{"compound": "reaction cyclo[C(CHC)CHCHCHCH]* → CHCHCHC(CH)CHC* on Ru(0001) precovered with 3.9 O per nm²", "system": "simulation cell of 1.02 nm² in the surface plane", "method": "r2SCAN+rVV10//rev-vdW-DF2", "remark": "the same calculation in rev-vdW-DF2 missed its lab check on clean surfaces' barriers; the layer rearranges into a higher form than its reference, and a lower one may exist", "reaction barrier measured from the adsorbed reactant [eV]": 1.17, "reverse activation barrier from the adsorbed product [eV]": 0.52}
{"compound": "reaction Rh(CH2CHCCH2)(Cp)* → Rh(Cp)* + CH2CHCCH2* on Rh(111)", "method": "optB88-vdW//rev-vdW-DF2", "remark": "the same calculation in rev-vdW-DF2 missed its lab check", "reaction barrier measured from the adsorbed reactant [eV]": 0.10}